Calculated properties

PBE0-D3(BJ)//ωB97X-D3(BJ) gives gaseous IO (name: iodine monoxide) an adiabatic ionisation potential (AIP) of 9.75 eV.
DD-RSH-CAM predicts that B on the Hf site (B_Hf) in monoclinic HfO2 [P2_1/c] (remark: this method missed its lab check on levels) has a zero-phonon line for electron capture in charge state 0 of 5.06 eV, a lattice relaxation energy for electron capture by the 0 charge state of 1.61 eV, a mean phonon energy ħω for electron capture at q = 0 of 59 meV, a lower bound on the Huang–Rhys factor S for electron capture in charge state 0 of 27.3, a configuration-coordinate crossing-point barrier for electron capture by the 0 charge state of 1.86 eV and an Eem (radiative e⁻ capture, initial charge 0) of 3.46 eV.
B2GP-PLYP-D3(BJ)//ωB97X-D3(BJ) predicts that Br atom loss from gaseous WClBr to form WCl (remark: not checked against measurements; a ground state's spin is unsure) has a 0 K bond dissociation energy of 4.01 eV.
r²SCAN on HSE06 geometries gives a vacant Si site (Va_Si) in zinc-blende SiGe (an ordered alloy, charge +1, spin 1/2, about C3v symmetry, nucleus: Si with 4 Ge at 2.40 to 2.41 Å, 9.82 Å from the atom with the most spin, mean of 3 alike) (remark: sensitive to the k-mesh) a net spin within the atom's Voronoi cell of 0.006 electrons.
B2GP-PLYP-D3(BJ)//ωB97X-D3(BJ) predicts that the gas-phase ion-pair formation e⁻ + Ga(CH2SiMe3)Cl2 → Ga(CH2SiMe3)Cl⁺ + Cl⁻ + e⁻ (remark: not checked against measurements) has a thermodynamic threshold energy at 0 K of 7.39 eV.
DD-PBE0 gives interstitial hydrogen in amorphous indium gallium oxide (In:Ga = 2:1) (mean over samples) (remark: a learned potential made the glass; not checked against measurements) a depth of the (+1/-1) level below the conduction band edge with each charge state at its most stable site and only the hydride counted at -1 of -0.78 eV.
r²SCAN+rVV10 gives initially clean monoclinic ZrO2(-111) with 6.8 × 10¹⁴ O atoms per cm² replaced, each by 2 Cl atoms (surface area of 1.33 nm² per cell) (remark: a rebuilt layer, which a real surface needn't reach) a total number of ruptured back bonds in the cell of 3.
ωB97X-D3(BJ) gives gaseous In(iPr-fmd)2⁻ (singlet, rearranged, anion of: bis(N,N'-diisopropylformamidinato)indium) a shortest In–N interatomic distance of 2.327 Å.
PBE0-D3(BJ)//ωB97X-D3(BJ) predicts that gaseous CH2FCHF2 (name: 1,1,2-trifluoroethane) (remark: not checked against measurements; the ion is at best metastable) has an EA_ad (anion is a loosely bound fragment complex) of -0.40 eV and a vertical detachment energy of the anion (weakly bound fragments) of 3.66 eV.
r²SCAN+rVV10 gives the reaction Si-H* + Hf(MeCp)2Me2 → Si-Hf(MeCp)2Me* + CH4 (Hf(MeCp)2Me2 = dimethylbis(methylcyclopentadienyl)hafnium) on Si(100)-2×1:H, with a single H on every dimer atom (A = 1.18 nm² per cell) a dTS(H–C) of the bond formed in the reaction of 1.54 Å, a dTS(Hf–Si) of the bond formed in the reaction of 3.20 Å, a dTS(Si–H) of the bond cleaved in the reaction of 1.75 Å, a dTS(Hf–C) of the bond cleaved in the reaction of 2.47 Å, a lower bound on the imaginary frequency of the transition state of 864 cm-1 and a ΔE_ZPE of the transition state with respect to the isolated reactants of 0.05 eV.
rev-vdW-DF2 on r²SCAN+rVV10 geometries gives the reaction Si-CH3 + NH3 → Si-NH2 + CH4 of one molecule with one Si-CH3 bond in organosilicate glass (SiCOH) with CH3/Si = 1 (Si22C22O33H66 model) (one bond chosen as representative, 1.85 Å long, coordination 3 O + 1 C at the attacked Si and 3 H + 1 Si at the leaving C, angles to the bond at that C 110°, 111°, 112°) (remark: the same calculation in r2SCAN+rVV10 missed its lab check on reaction energies; the glass is a bond-switching model) an E_products − E_reactants (free molecule and empty glass as reactants, byproduct removed to the gas phase) of -0.64 eV.
r²SCAN on r²SCAN+rVV10 geometries gives the reaction Hf-O + H2 → Hf-H + H-O of one molecule with one Hf-O bond in amorphous HfSiO4 (at one 2.07 Å bond picked as typical, with the attacked Hf bonded to 6 O, and the leaving O to 1 Si and 2 Hf at angles of 100° and 141° to the bond) (remark: barely checked against measurements; a learned potential made the glass; probably about 0.2 eV too low, to judge by coupled cluster on molecules; the search is unsure in glasses with a metal; the attacked bond doesn't fully break) a TS energy (relative to the isolated molecule and bare glass) of 2.00 eV and an ETS − E(lowest state of the molecule beside the bond) of 1.71 eV.
PBE0-D3(BJ)//ωB97X-D3(BJ) predicts that MoOCl3 + AlH(CH3)2 → MoH(O)Cl2 + Al(CH3)2Cl (gas-phase ligand exchange) (remark: not checked against measurements) has a ΔH_rxn at 298 K of -82.4 kJ mol⁻¹.
r²SCAN-D4//ωB97X-D3(BJ) gives the gas-phase dissociative electron attachment e⁻ + AlHPh → AlPh + H⁻ (remark: not checked against measurements) a thermodynamic threshold energy at 0 K of 1.54 eV.
ωB97M-V//PBE0-D3(BJ) predicts that the gas-phase reaction LaCp2(NCO) → LaCp2 + NCO (remark: not checked against measurements) has a bond-breaking enthalpy at 298 K of 519.4 kJ mol⁻¹, a reaction free energy at 298 K and 1 bar of 480 kJ mol⁻¹, a reaction free energy at 500 K and 1 bar of 450 kJ mol⁻¹ and a reaction free energy at 700 K and 1 bar of 420 kJ mol⁻¹.
harmonic transition-state theory on RPBE//rev-vdW-DF2 predicts that the decomposition of surface-bound CH2NH to surface-bound CH2 and NH on silicon-terminated NiSi2(111) has a log10 of the forward rate coefficient in s⁻¹ at 200 °C of -3.2, a log10 of the forward rate coefficient in s⁻¹ at 300 °C of -0.3, a log10 of the forward rate coefficient in s⁻¹ at 400 °C of 1.7, a log₁₀(k_−1/s⁻¹), reverse step, per site with θ = 1 for each reacting adsorbate, T = 300 °C of 4.4 and a log10 of the reactive sticking coefficient at 300 °C of -11.3.